{"compound": "P4/mmm TiAlN₂(001) [rock salt (100)] deposited on P4̄m2 AlGaAs₂(001) [zincblende (100)]", "method": "r2SCAN+rVV10", "remark": "this method failed a lab check: work of separation", "ideal work of separation [J m⁻²]": 1.80}
{"compound": "rhenium(0001)/zinc oxide (101̄0)", "method": "r2SCAN+rVV10", "remark": "this method failed a lab check: a work of adhesion's change between two substrates", "ideal work of separation [J m⁻²]": 1.94, "W_ad (capped at 2γ_metal) [J m⁻²]": 1.94, "Young's contact angle [deg]": 113}
{"compound": "Fm3̄m tantalum nitride (100) deposited on P6₃/mmc magnesium(101̄1), fit 3", "method": "r2SCAN+rVV10", "ideal work of separation [J m⁻²]": 1.66, "minimum interfacial distance [Å]": 2.20, "contact potential difference Φ(TaN) − Φ(Mg) [eV]": -0.814}
{"compound": "P-4m2 InGaSb2(001) [zincblende (100)] on P63cm YInO3(10-10)", "method": "r2SCAN+rVV10", "ideal work of separation [J m⁻²]": 1.21, "minimum interfacial distance [Å]": 1.85, "interface dipole (ID) [eV]": 1.02}
{"compound": "F-43m NbRuSb(110) on P-43m Cu3TaS4(110)", "method": "r2SCAN+rVV10", "ideal work of separation [J m⁻²]": 1.71, "minimum interfacial distance [Å]": 2.39, "interface dipole (ID) [eV]": -1.29}
{"compound": "Cmcm zirconium disilicide (010) deposited on P3̄m1 zirconium diselenide (0001)", "method": "r2SCAN+rVV10", "remark": "this method failed a lab check: work of separation", "ideal work of separation [J m⁻²]": 1.38}
{"compound": "P2₁2₁2₁ silver metasilicate (001) deposited on Fm3̄m calcium telluride (100)", "method": "r2SCAN+rVV10", "ideal work of separation [J m⁻²]": 1.41, "minimum interfacial distance [Å]": 2.10, "interface dipole (ID) [eV]": 0.280}
{"compound": "P3̄1m strontium metaantimonate (112̄0) deposited on P3̄m1 lanthanum oxyselenide (0001)", "method": "r2SCAN+rVV10", "ideal work of separation [J m⁻²]": 1.68, "minimum interfacial distance [Å]": 1.96, "interface dipole (ID) [eV]": 1.39}
{"compound": "Pm3̄m trinickel silicide (100) deposited on Pbcn magnesium niobate (010), fit 2", "method": "r2SCAN+rVV10", "remark": "this method failed a lab check: work of separation", "ideal work of separation [J m⁻²]": 1.78}
{"compound": "P4/nmm lanthanum oxybromide (001) deposited on Pm3̄m barium stannate (100), fit 2", "method": "r2SCAN+rVV10", "ideal work of separation [J m⁻²]": 0.305, "minimum interfacial distance [Å]": 3.01, "interface dipole (ID) [eV]": -0.261}
{"compound": "Fm3̄m hafnium dodecaboride (100) deposited on Fm3̄m copper(100), fit 4", "method": "r2SCAN+rVV10", "ideal work of separation [J m⁻²]": 3.06, "minimum interfacial distance [Å]": 2.09, "contact potential difference Φ(HfB₁₂) − Φ(Cu) [eV]": -0.618}
{"compound": "Pm-3m RbAu(110) on Pbam Pb3O4(100)", "method": "r2SCAN+rVV10", "ideal work of separation [J m⁻²]": 0.610, "minimum interfacial distance [Å]": 2.88, "interface dipole (ID) [eV]": -1.67}